Computed values

OSc<sub>6</sub>Sn<sub>2</sub> (space group P-3m1), (0001) facet, 5.1 Å thick film by DFT-PBEsol → vacuum work function 3.79 eV
AuCu<sub>2</sub>S<sub>4</sub>Si (space group I-42m), (100) facet, 10.7 Å thick film by r2SCAN+SOC → density of states within about 0.2 eV of the Fermi energy 0.603 states/eV per atom
α-BaO<sub>8</sub>P<sub>2</sub>Zr, point defect Vac<sub>O</sub> (q = 0) (site 1 of 3), 36-atom cell, μ<sub>i</sub> = μ<sub>i</sub>(pure element) by r2SCAN+D3(BJ)-ATM → E<sub>form</sub> 5.00 eV
Ca3N2 (space group C2/m), (100) surface, 19.4 Å film by HSE12s → calculated smallest direct gap 1.327 eV [measured: bulk Ca3N2 (α, anti-bixbyite, Ia-3): band gap 1.55 eV]